Calculated properties

## clean Si(001)-(2×1) apart from the reaction site, reaction BH2* → BH* + H* (decomposition of an adsorbed fragment; the group's H moves to a surface Si atom that is three or more bonds from its site, and its B atom bonds to a surface Ge atom that is bonded to its site) at the two atoms of one dimer (Ge-BH2 and Ge-H), 2.36 nm² cell
r2SCAN+rVV10 results
remark: not checked against measurements; the surface rearranged as it relaxed
reaction energy into the product at the optimal site identified: -1.00 eV

## bare ruthenium(0001), reaction Ru(tmm)(CO)3 → Ru(tmm)(CO)2* + CO* (Ru(tmm)(CO)3 = tricarbonyl(trimethylenemethane)ruthenium) at a full inhibitor layer of benzotriazole (bound by benzotriazole → C6H5N3*; 1.9 per nm²), 1.57 nm² cell
r2SCAN+rVV10 results
remark: not checked against measurements; the inhibitors move aside, over an unknown barrier
energy of the adsorbed products relative to the separated reactants: -2.59 eV

## reaction Rh(hfac)(CO)* → Rh(hfac)* + CO* on Rh(211), hfac: hexafluoroacetylacetonate
rev-vdW-DF2 results
remark: this method puts whole depositions too far uphill
reaction energy with each species adsorbed separately: -0.17 eV

## a-HfO2 slab with 6.7 surface OH per nm², reaction O-[C4H12NSi]* + Hf(NEtMe)4 → O-Hf(NEtMe)3* + [C4H12NSi]NEtMe (Hf(NEtMe)4 = tetrakis(ethylmethylamido)hafnium) at a full inhibitor layer of bis(dimethylamino)dimethylsilane (bound by SiMe2(NMe2)2 + H* → SiC4H12N* + C2H7N; 1.7 per nm²), 1.19 nm² cell
HSE06-D3(BJ)//r2SCAN+rVV10 results
remark: not checked against measurements; one patch of a glass that a learned potential made; other bonds change too
energy of the adsorbed products relative to the separated reactants: 0.12 eV
reaction energy from the separated reactants to the separated products: -0.67 eV

## reaction Mo((CH3)3CNH)((CH3)3CN)(NH)* → Mo((CH3)3CNH2)((CH3)3CN)N* on Mo/N-terminated β-Mo2N(001)
optB88-vdW//rev-vdW-DF2 results
remark: this method puts whole depositions too far uphill
reaction energy with each species adsorbed separately: 0.69 eV

## clean TiN(100), reaction Ru(chd)(CO)3 → C9H7O3Ru* + H* (by C-H scission, with the H going to the surface's N; Ru(chd)(CO)3 = tricarbonyl(1,3-cyclohexadiene)ruthenium), 1.16 nm² cell
RPBE//r2SCAN+rVV10 results
remark: not checked against measurements
energy of the adsorbed products relative to the separated reactants: 2.08 eV

## surface reaction AlO(ads) → Al(ads) + O(ads) on W(110)
RPBE//rev-vdW-DF2 results
remark: this method puts whole depositions too far uphill
reaction energy with each species adsorbed separately: -0.47 eV

## Nb(110) bearing 0.8 terrace Br per nm², etch step *Nb + *Br → NbBr(g) (the Nb is an adatom, and takes Br from the terrace), 1.23 nm² cell
rev-vdW-DF2//r2SCAN+rVV10 results
remark: not checked against measurements; its electronic state is in doubt
reaction energy with the adsorbed products as the final state: 0.15 eV

## reaction ZrCp2* + H* → Zr(Cp)* + CpH* on Si-terminated ZrSi2(021) (axes c < a < b)
RPBE//rev-vdW-DF2 results
remark: this method puts whole depositions too far uphill
reaction energy with each species adsorbed separately: -0.06 eV

## CH3C(O)CHCCH2* dissociation to CH3CCHCCH2* + O* on Si-terminated PtSi(011) (cell axes ordered b < a < c)
RPBE//rev-vdW-DF2 results
remark: not checked against measurements; the surface itself rearranges
reaction energy with each species adsorbed separately: -0.16 eV

## amorphous SiC:H dielectric whose H atomic fraction is 42% (represented by Si40C44H60), reaction Si-Si + H2O → Si-OH + H-Si of one molecule with one Si-Si bond, lowest found in a search over such bonds
r2SCAN on r2SCAN+rVV10 geometries results
remark: the same calculation in r2SCAN+rVV10 missed its lab check on reaction energies; the glass is a bond-switching model
energy of reaction from the separated gas molecule and glass, negative when energetically favored: -1.40 eV

## CCHCHCHCHCC* + O* → CCCHCHCHCC* + OH* on Mo(110)
r2SCAN+rVV10//rev-vdW-DF2 results
remark: not checked against measurements
reaction energy with each species adsorbed separately: 0.95 eV

## a-SiO2 slab with 4.1 surface OH per nm², reaction [C4H9O3P]H* + Mo(NtBu)2(NMe2)2 → [C4H9O3P]Mo(NtBu)2(NMe2)* + HNMe2 (Mo(NtBu)2(NMe2)2 = bis(tert-butylimido)bis(dimethylamido)molybdenum) at a full inhibitor layer of butylphosphonic acid (bound by BuPO3H2 + OH* → PC4H10O3* + H2O; 3.4 per nm²), less one molecule per cell,, 1.45 nm² cell
r2SCAN+rVV10 results
remark: not checked against measurements; a chelated product may be lower; one patch of a glass that a learned potential made; the slab has a lower form
energy of the adsorbed products relative to the separated reactants: -1.84 eV
reaction energy from the separated reactants to the separated products: -0.54 eV

## the reaction CHCN* → CH* + CN* on Al-terminated RuAl(100)
RPBE//rev-vdW-DF2 results
remark: not checked against measurements
reaction energy with each species adsorbed separately: 0.91 eV

## CH2CHCH* + O* → CH2CHC* + OH* on Ir(211)
RPBE//rev-vdW-DF2 results
remark: not checked against measurements
reaction energy with each species adsorbed separately: 0.19 eV

## hydroxylated tetragonal SrTiO3(001), SrO-ended, with 3.3 OH that bridge two Sr and 3.3 lattice OH per nm², etch step *Sr + *OH + HF(g) → *Sr-F + H2O(g) (HF turning OH into H2O, with its F going to Sr), 1.21 nm² cell
ωB97M-V//r2SCAN+rVV10 results
remark: not checked against measurements; the surface is metastable, as it has a lower form
reaction energy from the separated reactants to the separated products: -0.07 eV
most favorable ΔEr among the sites examined, with reactants and products both at infinite separation: -0.79 eV
reaction energy to the adsorbed products, referenced to the separated reactants, excluding desorption: -1.36 eV

## reaction Ti(cyclo[CCHCHCHCHCH])* → Ti* + cyclo[CCHCHCHCHCH]* on Si-terminated C49-TiSi2(021) (axes a < c < b)
r2SCAN+rVV10//rev-vdW-DF2 results
remark: this method puts whole depositions too far uphill
reaction energy with each species adsorbed separately: 0.95 eV

## a-Al2O3 slab with 7.2 surface OH per nm², reaction MoCl5 → MoCl4* + Cl* at a full inhibitor layer of ethanethiol (bound by EtSH + OH* → C2H5S* + H2O; 4.5 per nm²), 1.11 nm² cell
HSE06-D3(BJ)//r2SCAN+rVV10 results
remark: not checked against measurements; a surface atom is drawn up, over an unknown barrier; one patch of a glass that a learned potential made; the slab has a lower form
energy of the adsorbed products relative to the separated reactants: -0.62 eV

## reaction Ti(CH3CH(CH2)CH3)CpCl2* → Ti(CH3C(CH2)CH3)CpCl2* + H* on Al-terminated γ-TiAl(110)
optB88-vdW//rev-vdW-DF2 results
remark: this method puts whole depositions too far uphill
reaction energy with each species adsorbed separately: 0.19 eV

## Al(CH3)Cl2* → AlCl2* + CH3* on Cu(111)
optB88-vdW//rev-vdW-DF2 results
remark: this method puts whole depositions too far uphill
reaction energy with each species adsorbed separately: 0.60 eV

## reaction Cu(P(CH3)3)(acac)* → Cu(P(CH3)3)* + acac* on Al-terminated θ-CuAl2(001), acac: acetylacetonate
r2SCAN+rVV10//rev-vdW-DF2 results
remark: this method puts whole depositions too far uphill; a bond is so stretched that an adsorbate may be little more than its pieces; the surface itself rearranges
reaction energy with each species adsorbed separately: -0.76 eV

## SiClN(C(CH3)(NCH3))(CH3)(a) fragmentation to SiN(C(CH3)(NCH3))(CH3)(a) + Cl(a) on (011)-oriented IrSi with a terminating layer of Si (axes chosen so that b < a < c)
RPBE//rev-vdW-DF2 results
remark: not checked against measurements
reaction energy with each species adsorbed separately: -0.34 eV

## reaction W((CH3)3CN)* → W* + (CH3)3CN* on Si-terminated tetragonal WSi2(112)
optB88-vdW//rev-vdW-DF2 results
remark: this method puts whole depositions too far uphill
reaction energy with each species adsorbed separately: 0.88 eV

## amorphous phase of Si2N2O, reaction Si-O + NH3 → Si-NH2 + H-O of one molecule with one Si-O bond, at one 1.67 Å bond picked for a low product, with the attacked Si bonded to 2 O and 2 N, and the leaving O to 2 Si at an angle of 89° to the bond
rev-vdW-DF2 on r2SCAN+rVV10 geometries results
remark: the same calculation in r2SCAN+rVV10 missed its lab check on reaction energies; a learned potential made the glass; other bonds change too
energy of reaction from the separated gas molecule and glass, negative when energetically favored: 0.08 eV

## a-Si3N4 with an areal density of 4.3 per nm² for NH2 and 4.3 per nm² for NH, reaction [C4H10N]H* + Ru(EtCp)2 → [C4H10N]Ru(EtCp)* + EtCpH (Ru(EtCp)2 = bis(ethylcyclopentadienyl)ruthenium) at a full inhibitor layer of butylamine (bound by BuNH2 → C4H11N*; 1.7 per nm²), 1.16 nm² cell
ωB97M-V//r2SCAN+rVV10 results
remark: not checked against measurements; its edge-sharing tetrahedra may be unusually reactive; one patch of a glass that a learned potential made; other bonds change too; the slab has a lower form
reaction energy from the separated reactants to the separated products: 1.08 eV

## a-InGaZnO4 slab with 6.9 surface OH per nm², reaction [C6H6N]* + MoO2Cl2 → Cl* + [C6H6N]MoO2Cl at a full inhibitor layer of aniline (bound by aniline + OH* → C6H6N* + H2O; 4.3 per nm²), less one molecule per cell,, 1.16 nm² cell
rev-vdW-DF2//r2SCAN+rVV10 results
remark: not checked against measurements; one patch of a glass that a learned potential made; the slab has a lower form
reaction energy from the separated reactants to the separated products: 0.86 eV

## chlorine-passivated Si(100)-2×1 surface with one chlorine atom on each dimer atom, etch step (*Si)2(*SiCl)SiCl → the surface without it + SiCl2(g) (SiCl2 leaving, with its neighbour's Cl; biaxially strained by -2%), 1.14 nm² cell
RPBE//r2SCAN+rVV10 results
remark: not checked against measurements; for the first to leave a perfect terrace; the product is barely a minimum
reaction energy (to the adsorbed products, before desorption): 3.68 eV

## bare cobalt(0001), reaction [C6H17N2Si]* + Ru(EtCp)2 → EtCp* + [C6H17N2Si]Ru(EtCp)* (Ru(EtCp)2 = bis(ethylcyclopentadienyl)ruthenium) at a full inhibitor layer of bis(dimethylamino)dimethylsilane (bound by SiMe2(NMe2)2 → SiC6H17N2* + ½ H2; 0.7 per nm²), 1.47 nm² cell
r2SCAN+rVV10 results
remark: not checked against measurements
energy of the adsorbed products relative to the separated reactants: 0.09 eV

## dissociation of adsorbed CHNH into HCN* and H* on Si-terminated NiSi2(111)
RPBE//rev-vdW-DF2 results
remark: not checked against measurements
reaction energy with each species adsorbed separately: 0.25 eV

## CH3OH(ads) → CH3(ads) + OH(ads) on mixed-terminated (Al/Rh) RhAl(110)
r2SCAN+rVV10//rev-vdW-DF2 results
remark: not checked against measurements
reaction energy with each species adsorbed separately: -0.82 eV

## CH2NH2(ads) → CH2(ads) + NH2(ads) on mixed-terminated (Al/Co) CoAl(110)
rev-vdW-DF2 results
remark: not checked against measurements
reaction energy with each species adsorbed separately: -0.30 eV

## Cu2O(100) with bridging OH at an areal density of 5.6/nm², standing in for copper's native oxide, reaction Ru(tmm)(CO)3 → Ru(tmm)(CO)2* + CO (Ru(tmm)(CO)3 = tricarbonyl(trimethylenemethane)ruthenium) at a full inhibitor layer of acetylacetone (enol) (bound by Hacac + OH* → C5H7O2* + H2O; 2.8 per nm²), 1.43 nm² cell
rev-vdW-DF2//r2SCAN+rVV10 results
remark: not checked against measurements
energy of the adsorbed products relative to the separated reactants: 2.62 eV
reaction energy from the separated reactants to the separated products: 2.64 eV